DFT results

At the r²SCAN level, the 24 In atoms in low-density amorphous structure of InGaZnO4 at 5.53 grams per cubic centimetre (defect-free, quenched sample 5) (remark: not checked against measurements; a learned potential made the glass) shows an average initial-state In 1s binding energy shift of the 12 atoms coordinated by 5 O, relative to the average over all In atoms of 0.14 eV and an average initial-state In 1s binding energy shift of the 11 atoms coordinated by 6 O, relative to the average over all In atoms of -0.19 eV.